Computed values

single Rh adatom at a close-packed step of Ag(100); PBEsol (remark: the same calculation in r2SCAN+rVV10 missed its lab check on metal adatoms; the adatom is metastable, as it's lower once it enters or rearranges the surface); Ead at the lower side of the step edge (isolated-atom reference, negative = stable): -4.547 eV
single Sn adatom at a square-microfacet (A-type) step on the Ir(111) surface; r2SCAN+rVV10 (remark: this method missed its lab check on metal adatoms); Ead at the lower side of the step edge (isolated-atom reference, negative = stable): -6.176 eV
single Fe adatom at a square-microfacet (A-type) step on the Cu(111) surface; r2SCAN+rVV10 (remark: this method missed its lab check on metal adatoms); Ead at the lower side of the step edge (isolated-atom reference, negative = stable): -3.711 eV
single Mn adatom at a square-microfacet (A-type) step on the Ni(111) surface; r2SCAN+rVV10 (remark: this method missed its lab check on metal adatoms); Ead at the lower side of the step edge (isolated-atom reference, negative = stable): -4.202 eV